First-principles data

1. α-NaFeO2-type SrHfN2 in R-3m, (11-20) surface, 4.9 Å film: PW91 E_vac − E_VBM 2.09 eV